First-principles data

(0001)-oriented β-Si₃N₄ with 6.0 NH₂ and 6.0 NH surface species per nm², gain peak (mostly the bend of NH bonded to Mo and Si) in the infrared difference spectrum (after less before, reacting groups only, field normal to the surface, 20 cm-1 line width) of the step N-H* + Mo(NtBu)2(NMe2)2 → N-Mo(NtBu)2(NMe2)* + HNMe2, cell area 1.5 nm² / r2SCAN+rVV10 (remark: such values missed their lab check in r2SCAN+rVV10; the product may have lower forms) / band position (harmonic approximation) 1128 1/cm
amorphous-phase Ga₂O₃, O atom (bonded to 3 Ga at 1.84 to 1.90 Å) (the higher in coupling of 2 such), defect-free, melt-quenched sample 6 / HSE06 on r2SCAN geometries (remark: such values missed their lab check; a learned potential made the glass) / ¹⁷O quadrupolar coupling constant C_Q 5.43 MHz
MoN [Pnma, #62], point defect Clᵢ, energetically most favorable site, Cl dislodges N and takes its place, 6 Mo and 7 N around Cl, host N moved off regular sites / r2SCAN / partial charge on chlorine from Bader analysis -0.80 e / Cl Bader volume 13.6 Å^3
HfO₂ on In₃GaZn₂O₈ (both amorphous), O atom (bonded to 2 Hf at 1.97 to 2.04 Å and 1 Zn at 2.08 Å; 2.5 Å from the defect's centre; 1.6 Å into the amorphous HfO2 from the interface) at interstitial O (charge -2; 0.7 Å into the amorphous HfO2 from the interface) in a stack / r2SCAN ΔSCF on HSE06 geometries (remark: atoms' shifts narrowly missed their lab check; one small model of the interface; includes a wider rearrangement of the stack) / O 1s CLS vs. the same atom with the defect absent -0.44 eV
hydroxylated m-HfO₂(001) slab carrying 7.6 bridging OH groups per square nanometre, reaction O-H* + O-SiCl3* → (O)2SiCl2* + HCl (later ligand exchange; following O-H* + SiCl4 → O-SiCl3* + HCl; the grafted Si is bonded to two O and one OH of the surface), 1.06 nm² supercell / r2SCAN+rVV10 / zero-point correction to the activation barrier (from an intermediate) -0.16 eV / ZPE change from reactants to separated products -0.14 eV
gaseous ScCp2, name: bis(cyclopentadienyl)scandium / G0W0@ωB97X-D3(BJ)//ωB97X-D3(BJ) (remark: not checked against measurements) / ionisation energy of occupied level 1, counted from the highest, degenerate levels grouped 4.8 eV / ionisation energy of occupied level 2, counted from the highest, degenerate levels grouped 8.5 eV / ionisation energy of occupied level 3, counted from the highest, degenerate levels grouped 8.8 eV / ionisation energy of occupied level 4, counted from the highest, degenerate levels grouped 12.4 eV / ionisation energy of occupied level 5, counted from the highest, degenerate levels grouped 12.9 eV / ionisation energy of occupied level 6, counted from the highest, degenerate levels grouped 13.2 eV
Mo(110) covered by a half-monolayer O adlayer in threefold hollows, (2×1) periodicity, one impact of a neutral 50 eV Ar atom, normal incidence aimed 0.72 Å from O and 0.97 Å from Mo, these being 1.1 Å above and 0.1 Å below the top respectively, slab at 0 K, at F_max on the projectile / r2SCAN+rVV10 on r2SCAN geometries (remark: not checked against measurements; one trajectory, not a mean) / PE vs. resting slab + distant projectile 32.19 eV
diamond-cubic Ge, C(Ge)–V(Ge) complex, at the measured lattice, charge -1, spin 1/2, about Cs symmetry, nucleus: Ge with 4 Ge at 2.45 Å, 6.42 Å from the atom with the most spin, mean of 2 alike / HSE06 (remark: sensitive to the k-mesh; the isotropic part lacks core polarization) / smallest-magnitude principal value of the ⁷³Ge hyperfine tensor -1.43 MHz / ⁷³Ge hyperfine principal value A_2 (ordered by magnitude) -1.44 MHz / germanium-73 hyperfine interaction along the principal axis of strongest coupling -3.11 MHz
RhF₆(ads) → RhF₅(ads) + F(ads) on Rh(111) at a B precoverage of 23.8 nm⁻², surface cell area 1.01 nm² / harmonic transition-state theory on RPBE//rev-vdW-DF2 (remark: the surface itself rearranges; the layer rearranges into a lower form than its reference; an adsorbed state may be short-lived; the layer has a lower arrangement that the search missed; counts from the reactant's rearranged layer; may be too fast, as any rise to the separated fragments isn't counted) / lg(k_fwd/s⁻¹) at 200 °C 13.0 / lg(k_fwd/s⁻¹) at 300 °C 13.1 / lg(k_fwd/s⁻¹) at 400 °C 13.1
amorphous In-Ga-Zn-O (In:Ga:Zn = 10:1:1), O atom (bonded to 2 In and 1 Ga; 3.65 Å from the defect) at interstitial H (charge +1; as a hydroxyl; nearest metals In at 2.7 Å, In at 2.7 Å, In at 2.7 Å, In at 3.2 Å and In at 3.2 Å) / HSE06 on r2SCAN geometries (remark: such values missed their lab check; a learned potential made the glass; the structure isn't a minimum in HSE06) / ¹⁷O quadrupolar coupling constant C_Q 4.20 MHz
β-ZrF₄(100) with one additional formula unit of ZrF₄, ligand transfer F* + Zn(C2H5)2 → C2H5* + ZnF(C2H5), which hands C2H5 to the added Zr atom (originally bonded to 6 F), 1.54 nm² surface cell / r2SCAN+rVV10 / zero-point correction to the activation barrier from the adsorbed state -0.02 eV / zero-point correction to the apparent activation barrier, measured from the separated reactants 0.01 eV / ΔZPE of adsorption before reaction 0.03 eV
hydroxylated α-Al₂O₃ substrate, (0001) face, bridging OH site density 15.3 nm⁻², reaction O-H* + WF6 → O-WF5* + HF (first ligand exchange), 1.37 nm² surface cell / RPBE//r2SCAN+rVV10 (remark: r2SCAN+rVV10 missed its lab check on barriers) / ΔE‡ (largest minimum-to-saddle-point energy rise) 0.20 eV / ΔE‡_rev, largest rise from a minimum to a saddle 1.03 eV
monoclinic O₂Zr [P2₁/c, #14], C(O)–Y(Zr) complex, charge +2, spin 1/2, on the O site with 3 Zr at a mean 2.09 Å, about C1 symmetry, nucleus: Zr with 6 O at 2.04 to 2.32 Å and 1 C at 2.54 Å, 2.54 Å from the atom with the most spin / HSE06 (remark: the isotropic part lacks core polarization) / Zr-91 spin-dipolar hyperfine constant A_dip (A∥ = A_iso + 2A_dip) -7.29 MHz
4H-CSi, P(Si)–Nᵢ complex, 4H polytype, +1 charge state, C1 symmetry / RPBE at r2SCAN's lattice / d(N–C) at the defect 1.367 Å / ⟨d(P–C)⟩ over 3 C neighbors of the defect P 1.778 Å
clean W(110) surface, band of the symmetric Ru-C stretch of CH bonded to two C and Ru (mixed with the symmetric W-Ru stretch of Ru bonded to five C and four W; one mode per cell) at the reacting site after the step RuCp2 → Ru(C5H5)* + C5H5*, cell area 1.1 nm² / r2SCAN+rVV10 (remark: such values missed their lab check in r2SCAN+rVV10; the product may have lower forms) / band position (harmonic approximation) 314 1/cm / harmonic frequency of the deuterated isotopologue (D replacing H) 308 1/cm
the aqueous cleavage of the Sc-O bond of Sc(OH)2(H2O)-OSi(OH)3 (a cluster model of a silicate of Sc) by OH⁻, 3 further explicit waters, etchant at 1 mol/L, hydrolysis / ωB97M-V/C-PCM//B3LYP-D4 (remark: this method missed its lab check; the metal has fewer neighbors than in many solids, so may react far more easily than its film; the metal may hold too few waters; ωB97M-V's barriers on metals are below measured ones; forms with a further bridge, which can be much lower, were left out) / largest free energy barrier at 25 °C measured from the reactants or any preceding minimum 47.3 kJ mol⁻¹ / common logarithm of the transition-state theory (TST) rate per bond per second in 1 molar etchant at 25 °C 4.5